bare Ru(0001) versus methylated amorphous SiO2 (a model of SiOCH), with 2.8 Si-CH3 and 1.4 OH per nm², initial uptake of tricarbonyl(1,3-cyclohexadiene)ruthenium after the inhibitor butanal (100 Pa; a full layer wherever it stays), precursor at 10 Pa by transition-state theory on optB88-vdW//r2SCAN+rVV10 (no better than guessing on published processes) (remark: r2SCAN+rVV10 missed its lab check on sticking probabilities; first steps on ideal surfaces, not a film's selectivity; one patch of a glass that a learned potential made; the limits are for a further step that takes 1 s or no time; the slab may have a lower form; this approach missed its lab check on selectivity; uptake on Ru(0001) may be too high) -> lower limit of log10 of the uptake rate on Ru(0001) over that on SiOCH (150 °C) 0.1, lower limit of log10 of the uptake rate on Ru(0001) over that on SiOCH (250 °C) -0.2, lower limit of log10 of the uptake rate on Ru(0001) over that on SiOCH (350 °C) -0.4, upper limit of log10 of the uptake rate on Ru(0001) over that on SiOCH (150 °C) 1.7, upper limit of log10 of the uptake rate on Ru(0001) over that on SiOCH (250 °C) 1.7, upper limit of log10 of the uptake rate on Ru(0001) over that on SiOCH (350 °C) 1.0